Calculations on VMnGa intermetallic [P63/mmc] with r²SCAN yield a nearest neighbours (Mn–Ga) of 2.48 Å and a nearest neighbours (V–V) of 2.67 Å.